First-principles data

We ran HSE06 hybrid DFT on HgTiO3 (mercury titanate) (space group R-3, No. 148) and found that its calculated band gap is 3.01 eV.
When MgZn2SSe2 (space group I-4m2) (+2% biaxial strain in the (100) plane) is calculated with r2SCAN meta-GGA, the calculated band gap is 2.25 eV.
When Sn2Rh3Sr (space group P6mm, No. 183) (keeping the CaRh3Sn2 lattice) is calculated with HSE06 hybrid DFT, the calculated band gap is 0.00 eV.
When SnGe8C (space group R3m, No. 160) is calculated with r2SCAN+rVV10, the calculated band gap is 0.00 eV.
When Cd3PBrI2 (space group Pm, No. 6) is calculated with HSE06 hybrid DFT, the calculated band gap is 2.20 eV.
When Sn3Pt3Zr2Hf (space group Amm2, No. 38) is calculated with r2SCAN meta-GGA, the calculated band gap is 0.00 eV.
When NiVBaP2 (space group I-4m2, No. 119) is calculated with DFT-LDA, the calculated band gap is 0.00 eV.
We ran GGA-PBEsol on CuNaC2 (space group P4/mmm, No. 123) and found that its calculated band gap is 0.89 eV.